Calculated properties

Calculations on Pd3In2P in Cmcm with r²SCAN yield an average atomic basin volume of palladium from Bader analysis of 18.2 Å³, an average atomic basin volume of indium from Bader analysis of 18.9 Å³ and an average atomic basin volume of phosphorus from Bader analysis of 15.1 Å³.
Calculations on VW$_{4}$Cr$_{3}$ in P4/mmm, No. 123 with r²SCAN yield a minimum W–Cr interatomic distance of 2.61 Å and a minimum V–W interatomic distance of 2.65 Å.